First-principles data

Te2SeO7 (space group Pmn21); derived from HSE06+D3, and from the study of self-trapping (r2SCAN+rVV10, with the carrier's self-interaction removed), with any spin-orbit correction; computed bandgap with any SOC correction, minus the depth of the hole polaron level 3.03 eV
Bi2TiO5 (space group Cmc2_1); derived from HSE06, and from the study of self-trapping (r2SCAN, with the carrier's self-interaction removed), with any spin-orbit correction; computed bandgap with any SOC correction, minus the depth of the hole polaron level 2.40 eV
BaCa2(CO3)2F2 (space group Cmcm); derived from HSE06, and from the study of self-trapping (r2SCAN+rVV10, with the carrier's self-interaction removed), with any spin-orbit correction; computed bandgap with any SOC correction, minus the depth of the hole polaron level 4.56 eV
GeF2 (space group P212121); derived from HSE06, and from the study of self-trapping (r2SCAN+rVV10, with the carrier's self-interaction removed), with any spin-orbit correction; computed bandgap with any SOC correction, minus the depth of the hole polaron level 2.18 eV
Ga7AlO12 (space group P-1); derived from HSE06, and from the study of self-trapping (r2SCAN, with the carrier's self-interaction removed), with any spin-orbit correction; computed bandgap with any SOC correction, minus the depth of the hole polaron level 2.58 eV
Sc4In2O9 (space group P-3c1); derived from HSE06, and from the study of self-trapping (r2SCAN, with the carrier's self-interaction removed), with any spin-orbit correction; computed bandgap with any SOC correction, minus the depth of the hole polaron level 4.05 eV
Rb2SeS (space group Cmcm); derived from HSE06, and from the study of self-trapping (r2SCAN+rVV10, with the carrier's self-interaction removed), with any spin-orbit correction; computed bandgap with any SOC correction, minus the depth of the hole polaron level 1.42 eV
Mg2V2O7 (space group P-1); derived from HSE06, and from the study of self-trapping (r2SCAN, with the carrier's self-interaction removed), with any spin-orbit correction; computed bandgap with any SOC correction, minus the depth of the hole polaron level 2.42 eV
Cd2V2O7 (space group C2/m); derived from HSE06, and from the study of self-trapping (r2SCAN, with the carrier's self-interaction removed), with any spin-orbit correction; computed bandgap with any SOC correction, minus the depth of the hole polaron level 2.65 eV
PN5S3F2 (space group R3m); derived from HSE06, and from the study of self-trapping (r2SCAN+rVV10, with the carrier's self-interaction removed), with any spin-orbit correction; computed bandgap with any SOC correction, minus the depth of the hole polaron level 2.57 eV
2H-YCuO2 (space group P63/mmc); derived from HSE06, and from the study of self-trapping (r2SCAN, with the carrier's self-interaction removed), with any spin-orbit correction; computed bandgap with any SOC correction, minus the depth of the hole polaron level 3.22 eV
Mg2ZnO3 (space group P-3m1); derived from HSE06, and from the study of self-trapping (r2SCAN, with the carrier's self-interaction removed), with any spin-orbit correction; computed bandgap with any SOC correction, minus the depth of the hole polaron level 3.49 eV
Ba3SnO4 (space group Pmn2_1); derived from HSE06, and from the study of self-trapping (r2SCAN, with the carrier's self-interaction removed), with any spin-orbit correction; computed bandgap with any SOC correction, minus the depth of the hole polaron level 1.18 eV
InNbO4 (space group P2/c); derived from HSE06, and from the study of self-trapping (r2SCAN, with the carrier's self-interaction removed), with any spin-orbit correction; computed bandgap with any SOC correction, minus the depth of the hole polaron level 3.19 eV
AlTaO4 (space group C2/m); derived from HSE06, and from the study of self-trapping (r2SCAN, with the carrier's self-interaction removed), with any spin-orbit correction; computed bandgap with any SOC correction, minus the depth of the hole polaron level 3.68 eV
PbTi3O7 (space group P2_1/m); derived from HSE06, and from the study of self-trapping (r2SCAN, with the carrier's self-interaction removed), with any spin-orbit correction; computed bandgap with any SOC correction, minus the depth of the hole polaron level 2.13 eV
Al2SnO5 (space group Cmcm); derived from HSE06, and from the study of self-trapping (r2SCAN+rVV10, with the carrier's self-interaction removed), with any spin-orbit correction; computed bandgap with any SOC correction, minus the depth of the hole polaron level 2.46 eV
TiGeO4 (space group Cmmm); derived from HSE06, and from the study of self-trapping (r2SCAN+rVV10, with the carrier's self-interaction removed), with any spin-orbit correction; computed bandgap with any SOC correction, minus the depth of the hole polaron level 2.09 eV
MgZnO2 (space group Pna21); derived from HSE06, and from the study of self-trapping (r2SCAN, with the carrier's self-interaction removed), with any spin-orbit correction; computed bandgap with any SOC correction, minus the depth of the hole polaron level 3.11 eV
Li7NbO6 (space group R3); derived from HSE06, and from the study of self-trapping (r2SCAN+rVV10, with the carrier's self-interaction removed), with any spin-orbit correction; computed bandgap with any SOC correction, minus the depth of the hole polaron level 3.06 eV
BaGaAlO4 (space group C2); derived from HSE06, and from the study of self-trapping (r2SCAN, with the carrier's self-interaction removed), with any spin-orbit correction; computed bandgap with any SOC correction, minus the depth of the hole polaron level 3.07 eV
K6OI4 (space group R-3c); derived from HSE06, and from the study of self-trapping (r2SCAN, with the carrier's self-interaction removed), with any spin-orbit correction; computed bandgap with any SOC correction, minus the depth of the hole polaron level 1.73 eV